DFT results

| Crystal | Symmetry | Method | Remark | Heat of formation [eV per atom] | lab value |
|---|---|---|---|---|---|
| FeCo | P-6m2, hexagonal | WC | doubtful: a missing or small moment may come from starting with too little spin, or none | 0.13 | - |
| PbCd2BeSe4 | Pmm2, orthorhombic | LDA | doubtful: it includes the strain energy of another functional's geometry | -0.48 | - |
| MgBaF4 | P4/mmm, tetragonal | PBE | - | -3.46 | - |
| Be3PBi | Pmm2, orthorhombic | LAK | doubtful: it includes the strain energy of another functional's geometry | 0.30 | - |
| TiAs | Fm-3m, cubic | PET-MAD-S 1.6 (machine-learned potential) | - | -0.99 | TiAs (P63/mmc): formation enthalpy = -35.8 kcal/mol (298 K) |
| AlTl2In3Sb6 | C222, orthorhombic | PBE+D3 | doubtful: it includes the strain energy of another functional's geometry | -0.03 | - |
| InAgCl4 | C2/m, monoclinic | LAK | doubtful: it includes the strain energy of another functional's geometry | -1.28 | - |
| Co9PtNi2 | P4/mmm | PET-OMat-S (machine-learned potential) | - | -0.01 | - |
| RuNi3Ge3Si | Pm | PBE | - | -0.36 | - |
| Cu2ZnCa3O6 | P2/m, monoclinic | r2SCAN | - | -2.07 | - |
| HfZrPb2O6 | Pmm2, orthorhombic | PBEsol | - | -2.61 | - |
| TiPbO3 | R3m, rhombohedral | PBEsol | - | -2.41 | TiPbO3 (P4mm): formation enthalpy = -1195 kJ/mol (298 K) |